Calculations on the third transition state in the aqueous cleavage of the Ge-O bond of Ge(OH)3-OGe(OH)3 (a cluster model of GeO2) by HF2⁻ (6 further explicit waters, etchant at 1 mol/L, associative path; at this point: Ge-O breaks) with ωB97M-V/SMD//B3LYP-D4 (remark: the vibrations don't confirm a saddle) yield a Ge-O Wiberg bond order (bond to the leaving group) of 0.11, an intrinsic atomic orbital charge on the central Ge of 1.81 e and an intrinsic atomic orbital charge on the leaving O of -0.85 e.
Calculations on the third transition state in the aqueous cleavage of the Ge-O bond of Ge(GeH3)2(OH)-OGeH3 (a cluster model of germanium's native oxide) by H2O2 (keeping its O-O bond) (3 further explicit waters, etchant at 1 mol/L, associative path; at this point: Ge-O breaks and 2 H transfers) with ωB97M-V/SMD//B3LYP-D4 yield a Ge-O Wiberg bond order (bond to the leaving group) of 0.42, an intrinsic atomic orbital charge on the central Ge of 0.88 e and an intrinsic atomic orbital charge on the leaving O of -0.92 e.
With ωB97M-V/SMD//B3LYP-D4, we obtain for the intermediate in the aqueous cleavage of the Ge-O bond of Ge(OH)3-OH by acid hydrolysis with H3O⁺ (3 further explicit waters, etchant at 1 mol/L, associative path; at this point: adduct) a Ge-O Wiberg bond order (bond to the leaving group) of 0.40, an intrinsic atomic orbital charge on the central Ge of 1.76 e and an intrinsic atomic orbital charge on the leaving O of -0.69 e.
With ωB97M-V/SMD//B3LYP-D4, we obtain for the fourth intermediate in the aqueous cleavage of the Ge-O bond of GeF3-OSiH3 (a cluster model of SiGe's oxide) by acid hydrolysis with H3O⁺ (3 further explicit waters, etchant at 1 mol/L, associative path; at this point: adduct) a Ge-O Wiberg bond order (bond to the leaving group) of 0.40, an intrinsic atomic orbital charge on the central Ge of 1.85 e and an intrinsic atomic orbital charge on the leaving O of -0.81 e.
Calculations on the second transition state in the aqueous cleavage of the Ge-O bond of Ge(OH)-OGeOH (a cluster model of GeO) by HCl (3 further explicit waters, etchant at 1 mol/L, its parts already together, associative path; at this point: H transfer) with ωB97M-V/SMD//B3LYP-D4 yield a Ge-O Wiberg bond order (bond to the leaving group) of 0.82, an intrinsic atomic orbital charge on the central Ge of 0.90 e and an intrinsic atomic orbital charge on the leaving O of -0.91 e.
Calculations on the first intermediate in H3PO4-induced Ge–O bond rupture in water for a Ge(OGeH3)2(OH)–OGeH3 cluster representing GeO2 (3 further explicit waters, etchant at 1 mol/L, associative path; at this point: adduct) with ωB97M-V/SMD//B3LYP-D4 yield a Ge-O Wiberg bond order (bond to the leaving group) of 0.66, an intrinsic atomic orbital charge on the central Ge of 1.70 e and an intrinsic atomic orbital charge on the leaving O of -0.88 e.
With ωB97M-V/SMD//B3LYP-D4, we obtain for the first transition state in the aqueous cleavage of the Ge-O bond of Ge(OH)3-OGe(OH)3 (a cluster model of GeO2) by H3PO4 (6 further explicit waters, etchant at 1 mol/L, associative path; at this point: Ge-O forms) a Ge-O Wiberg bond order (bond to the leaving group) of 0.72, an intrinsic atomic orbital charge on the central Ge of 1.76 e, an intrinsic atomic orbital charge on the leaving O of -0.91 e and a Ge-O Wiberg bond order (forming bond) of 0.18.